Simulation summary

When Mg<sub>2</sub>CdO<sub>3</sub> (space group C2/m) is calculated with PBEsol, the V/N is 10.7 Å³/atom.
We ran PBEsol on CaIn (space group I4/mmm) and found that its V/N is 27.3 Å³/atom.